formula & symmetry & case & observed & theory & remark & result \\
\hline
CoAuS2 & P63/mmc & holes & - & r2SCAN+SOC & The undoped crystal's own electrons and holes change the coefficient by 10 μV/K or more up to 10¹⁹ per cm³ at 600 K and up to 10²⁰ at 900 K, and the second set's often at heavier doping and lower temperature too. Those values, of which some even have their sign reversed, hang on the gap, and on giving electrons and holes the same relaxation time. r2SCAN usually makes a gap too narrow. HSE06 gives these bands a gap of 1.17 eV & maximum power factor divided by relaxation time at 900 K 33 ×10¹⁰ W/(m K² s) \\
Pu3Pd4 & #148 & - & - & r2SCAN meta-GGA & - & energy of the lowest-lying plasmon 11.04 eV; localised surface plasmon Q factor (−ε1/ε2) for 633 nm light 0.08 \\
B12Fe81Ni7 glass & - & - & - & r2SCAN meta-GGA & a learned potential made the glass & Young's modulus of elasticity 135.995 GPa \\
Ca2CuAuAs2 & #187 & 197Au nuclear gamma resonance (NGR) spectrum & - & r2SCAN meta-GGA & - & quadrupole splitting ΔEQ of Au 5.31 mm/s; electric field gradient Vzz at Au 50.1 ×10²¹ V/m²; EFG asymmetry (Au) 0.00 \\
Mo2C(010) [Pbcn] on an AlInAs2(100) [P-4m2] [zincblende (110)] substrate & - & - & - & r2SCAN+rVV10 with HSE06 band edges & this method failed a lab check: a barrier's change between two metals on one substrate & n-type Schottky barrier height 0.43 eV; p-type Schottky barrier height 0.97 eV \\
AgCu4F8 & #12 & - & - & HSE06 hybrid DFT & - & max. abs. magnetic moment per Cu atom (within atomic spheres) 0.70 μB \\
dolomite-type BaTi(BO3)2 & - & interstitial Ti (Ti_i), in the growth that favours it most & - & r2SCAN with HSE06 band edges & further charges may be stable; The perfect crystal gains by a distortion that a defect or a carrier set off in another calculation, so it is probably unstable at 0 K, and these numbers are for the undistorted form & E_form (EF at midgap) -1.31 eV \\
rhombohedral LaAlO3 & R-3c & Hf on Al's site next to a vacancy of O & - & HSE06 hybrid DFT & - & acceptor ionization energy (-/0) 5.19 eV; (-/0) level's depth below the conduction band minimum 0.28 eV \\
Li6TlIrO6 & #166 & 193Ir nuclear gamma resonance (NGR) spectrum & - & r2SCAN meta-GGA & - & Ir isomer shift δ (vs. Ir metal) -0.16 mm/s; quadrupole splitting ΔEQ of Ir 4.51 mm/s; electric field gradient Vzz at Ir 28.9 ×10²¹ V/m²; EFG asymmetry (Ir) 0.29 \\
Sr5Ge5Si2 & C2/m & - & - & r2SCAN meta-GGA & - & luminous transmittance of a 10 nm thick film 39 % \\
PtSe2 & R-3m & - & PtSe2 (1T, P-3m1): band gap = 0.62 eV (film, bilayer, scanning tunneling spectroscopy) & GW (G₀W₀@HSE06) & - & theoretical electronic band gap 0.53 eV \\
Ti3MnPd2Al3 & #189 & - & - & r2SCAN+SOC & - & manganese orbital moment m_orb for S ∥ c 0.002 μB; Mn orbital magnetic moment (spin quantization axis along a) 0.002 μB \\